compound & space group & case & functional & remark & result \\
\hline
MgCd4Se5 & - & film, in (010) orientation,, t_film ≈ 9 Å, surface ∥ parent {110}_cubic & HISS & - & computed band-gap energy 2.90 eV \\
Zn3PBrI2 & Pm & Ge substituting for P, 1 in 4 & LDA & doubtful & total spin moment per cell 0.304 Bohr magnetons; largest single-site spin moment (m_max) 0.104 Bohr magnetons \\
Mn7Fe & Fm-3m, no. 225 & neutral Fe monovacancy (VFe), 32 atoms/cell & r²SCAN & - & mean density of states in a window of roughly ±0.4 eV centred on EF 0.751 states/eV per atom; spin polarization ratio near the Fermi energy -55.74 %; total spin moment per cell 115.3 Bohr magnetons; largest single-site spin moment (m_max) 3.801 Bohr magnetons \\
Nb5Al & C2/m, no. 12 & Ga atom occupying an Al lattice site (GaAl), 1-in-4 replacement & LDA & doubtful: it includes the strain energy of another functional's geometry & substitution energy -0.17 eV \\